DFT results

Calculations on orthorhombic ordered Ga₀.₅Al₀.₅P₀.₂₅As₀.₇₅ (Fmm2, orthorhombic) ((001) plane strained biaxially by -1.5%) with OFR2 yield a mean atomic volume of 22 Å^3/atom.